Simulation summary

## PdAg2Au [I4/mmm, tetragonal]
DFT (r2SCAN) results
mean Bader charge (Pd): -0.10 e
mean Bader charge (Ag): 0.18 e
mean Bader charge (Au): -0.27 e

## ThRhSn [P-62m, hexagonal]
DFT (r2SCAN) results
mean Bader charge (Th): 1.66 e
mean Bader charge (Rh): -1.38 e
mean Bader charge (Sn): -0.28 e

## Tl3Sc3HfS8 [R-3m, rhombohedral]
DFT (r2SCAN) results
mean Bader charge (Tl): 0.66 e
mean Bader charge (Sc): 1.88 e
mean Bader charge (Hf): 2.26 e
mean Bader charge (S): -1.23 e

## Sc2Pd6Al [R-3m, rhombohedral]
DFT (r2SCAN) results
mean Bader charge (Sc): 1.71 e
mean Bader charge (Pd): -0.91 e
mean Bader charge (Al): 2.02 e

## Zn2Fe(PO4)2 [P-1, triclinic]
r2SCAN+U results
mean Bader charge (Zn): 1.41 e
mean Bader charge (Fe): 1.58 e
mean Bader charge (P): 3.88 e
mean Bader charge (O): -1.52 e

## La4Cu2O [I4/mmm, tetragonal]
DFT (r2SCAN) results
mean Bader charge (La): 1.18 e
mean Bader charge (Cu): -1.64 e
mean Bader charge (O): -1.45 e

## V4Cr3Ir [P4/mmm, tetragonal]
DFT (r2SCAN) results
mean Bader charge (V): 0.71 e
mean Bader charge (Cr): -0.22 e
mean Bader charge (Ir): -2.20 e

## SrMgPdZn [R3m, rhombohedral]
DFT (r2SCAN) results
mean Bader charge (Sr): 1.35 e
mean Bader charge (Mg): 1.41 e
mean Bader charge (Pd): -1.95 e
mean Bader charge (Zn): -0.80 e

## Ti2Ta4Si3C3 [C2/c]
DFT (r2SCAN) results
mean Bader charge (Ti): 1.49 e
mean Bader charge (Ta): 1.47 e
mean Bader charge (Si): -0.98 e
mean Bader charge (C): -1.97 e

## C11H14ClN3O3S [P-1, triclinic]
r2SCAN+rVV10 results
mean Bader charge (C): 0.25 e
mean Bader charge (H): 0.32 e
mean Bader charge (O): -1.24 e
mean Bader charge (N): -1.02 e
mean Bader charge (S): 0.28 e
mean Bader charge (Cl): -0.78 e

## RuZnSi4 [I4/mcm, tetragonal]
DFT (r2SCAN) results
mean Bader charge (Ru): -1.05 e
mean Bader charge (Zn): 0.38 e
mean Bader charge (Si): 0.17 e

## K2VF5·H2O [C2/c, monoclinic]
r2SCAN+U results
mean Bader charge (K): 0.90 e
mean Bader charge (V): 2.10 e
mean Bader charge (O): -1.31 e
mean Bader charge (H): 0.67 e
mean Bader charge (F): -0.78 e

## K3CePu3Se8 [R-3m, rhombohedral]
r2SCAN+rVV10 results
mean Bader charge (K): 0.81 e
mean Bader charge (Ce): 1.84 e
mean Bader charge (Pu): 1.78 e
mean Bader charge (Se): -1.20 e

## NaCoPuCl6 [P-31c, trigonal]
r2SCAN+U results
mean Bader charge (Na): 0.90 e
mean Bader charge (Co): 1.29 e
mean Bader charge (Pu): 2.08 e
mean Bader charge (Cl): -0.71 e

## Na2CuAs [Cmcm, orthorhombic]
DFT (r2SCAN) results
mean Bader charge (Na): 0.81 e
mean Bader charge (Cu): -0.19 e
mean Bader charge (As): -1.43 e

## PdGaSb [P4_2/mmc, tetragonal]
DFT (r2SCAN) results
mean Bader charge (Pd): -0.67 e
mean Bader charge (Ga): 0.42 e
mean Bader charge (Sb): 0.25 e

## Ce5Ta2O12 [C2/m, monoclinic]
r2SCAN+U results
mean Bader charge (Ce): 2.15 e
mean Bader charge (Ta): 2.75 e
mean Bader charge (O): -1.35 e

## EuPt2As2 [P4/nmm, tetragonal]
DFT (r2SCAN) results
mean Bader charge (Eu): 1.47 e
mean Bader charge (Pt): -0.70 e
mean Bader charge (As): -0.03 e

## MgCu4Zn8 [I4/m, tetragonal]
DFT (r2SCAN) results
mean Bader charge (Mg): 1.57 e
mean Bader charge (Cu): -0.48 e
mean Bader charge (Zn): 0.04 e

## SrSiN2 [P2_1/c, monoclinic]
DFT (r2SCAN) results
mean Bader charge (Sr): 1.54 e
mean Bader charge (Si): 3.15 e
mean Bader charge (N): -2.34 e

## GdRh3B2 [P6/mmm, hexagonal]
DFT (r2SCAN) results
mean Bader charge (Gd): 1.52 e
mean Bader charge (Rh): -0.45 e
mean Bader charge (B): -0.09 e

## MgPd2ZnGa [P21/m]
DFT (r2SCAN) results
mean Bader charge (Mg): 1.60 e
mean Bader charge (Pd): -0.93 e
mean Bader charge (Zn): 0.08 e
mean Bader charge (Ga): 0.19 e

## Co4Be3B [P4/mmm]
DFT (r2SCAN) results
mean Bader charge (Co): -1.14 e
mean Bader charge (Be): 1.57 e
mean Bader charge (B): -0.15 e

## YNi4In6 [I-42m, tetragonal]
DFT (r2SCAN) results
mean Bader charge (Y): 1.63 e
mean Bader charge (Ni): -0.58 e
mean Bader charge (In): 0.12 e

## CuInTiSe3 [Cmcm, orthorhombic]
DFT (r2SCAN) results
mean Bader charge (Cu): 0.35 e
mean Bader charge (In): 0.73 e
mean Bader charge (Ti): 1.69 e
mean Bader charge (Se): -0.93 e

## C6H10ClNO [C2/c]
r2SCAN+rVV10 results
mean Bader charge (C): 0.34 e
mean Bader charge (H): 0.08 e
mean Bader charge (O): -1.25 e
mean Bader charge (N): -1.34 e
mean Bader charge (Cl): -0.30 e

## DyAgZrS4 [Imma, orthorhombic]
DFT (r2SCAN) results
mean Bader charge (Ag): 0.51 e
mean Bader charge (Dy): 1.96 e
mean Bader charge (Zr): 2.21 e
mean Bader charge (S): -1.17 e

## RhPtGe2 [Pmn2_1, orthorhombic]
DFT (r2SCAN) results
mean Bader charge (Rh): -0.36 e
mean Bader charge (Pt): -0.72 e
mean Bader charge (Ge): 0.54 e

## Ag3SbSe4 [I-42m, tetragonal]
r2SCAN+rVV10 results
mean Bader charge (Ag): 0.33 e
mean Bader charge (Sb): 1.16 e
mean Bader charge (Se): -0.54 e

## Ag12Zn3Ga [P4/mmm, tetragonal]
DFT (r2SCAN) results
mean Bader charge (Ag): -0.10 e
mean Bader charge (Zn): 0.33 e
mean Bader charge (Ga): 0.26 e

## Cs3K3HgF8 [R-3m]
DFT (r2SCAN) results
mean Bader charge (Cs): 0.90 e
mean Bader charge (K): 0.89 e
mean Bader charge (Hg): 1.26 e
mean Bader charge (F): -0.83 e

## C4H8CuN2O6 [P2_1/c, monoclinic]
r2SCAN+U+rVV10 results
mean Bader charge (N): -1.36 e
mean Bader charge (H): 0.30 e
mean Bader charge (Cu): 1.32 e
mean Bader charge (C): 1.62 e
mean Bader charge (O): -1.25 e